formula & space group & case & functional & remark & surface energy γ [J/m^2] \\
\hline
(0 0 1)-oriented NdP$_5$ surface & P2$_1$/m & film thickness 5.2 Å & DFT-PBEsol & doubtful: the result may owe much to the strain of another method's geometry & 0.86 \\